Calculated properties

DD-PBE0 on HSE06 geometries run on wurtzite AlN (space group P63mc), Ge on Al's site next to Hf on Al's site, charge +1, spin 1/2, about C1 symmetry, nucleus: Al with 4 N at 1.88 to 1.89 Å, 3.16 Å from the atom with the most spin (remark: this charge is never the stable one; the isotropic part lacks core polarization) finished: isotropic ²⁷Al HFCC = 28.8 MHz, ²⁷Al anisotropic hyperfine constant b (A∥ = a + 2b) = 1.96 MHz
r2SCAN on HSE06 geometries run on α-Al2O3 (space group R-3c, #167), Ta on the Al site, charge -1, spin 3/2, about C3 symmetry, nucleus: Al with 6 O at 1.81 to 1.98 Å, 3.55 Å from the atom with the most spin, mean of 3 alike (remark: the isotropic part lacks core polarization) finished: isotropic ²⁷Al HFCC = 8.57 MHz, ²⁷Al anisotropic hyperfine constant b (A∥ = a + 2b) = 0.57 MHz